Crystal  Space group  System  Functional  Conduction band minimum below the vacuum level [eV]
β-CuSCN  P6₃mc  (112̄0) surface, terminated by CuSCN over CuSCN, from the bulk band edges  r2SCAN  2.7
ordered Cd₀.₅Zn₀.₅Te  I4̄2d  (101) surface, terminated by half a layer of Te over Zn, from the bulk band edges  HSE06  4.3
NiWO4  P2/c  (011) surface, ending in O over Ni, from the bulk band edges  r2SCAN+U  3.5
Ca₃Al₃SbSi₂O₁₄  P321  (101̄0) surface, terminated by O over Ca, from the bulk band edges  r2SCAN  3.1
CoTiO3  R-3  (0001) surface, ending in Co over 3 O, from the bulk band edges  HSE06  2.1
Zn₂O(SO₄)  C2/m  (201̄) surface, terminated by 2 O over O, from the bulk band edges  HSE06  3.4
calcite-type FeBO₃  -  (101̄1) surface, terminated by half a layer of Fe over O, from the bulk band edges  HSE06  5.2
LuBiO₃  C2/c  (111̄) surface, terminated by O over BiO₂, from the bulk band edges  HSE06  3.1
Ba2ZrVO6  I4/mmm  (110) surface, ending in Ba2O2 over ZrVO4, from the bulk band edges  r2SCAN+U  1.5
AgP₁₅  P1̄  (11̄0) surface, terminated by P over 2 P, 2 P, P and P, from the bulk band edges  r2SCAN+rVV10  4.3
Ca₃MnN₃  Cmcm  (001) surface, terminated by Ca₃MnN₃ over Ca₃MnN₃, from the bulk band edges  HSE06  2.5
CsMnI₃  P6₃/mmc  (101̄1) surface, terminated by half a layer of I over Mn, from the bulk band edges  HSE06  3.1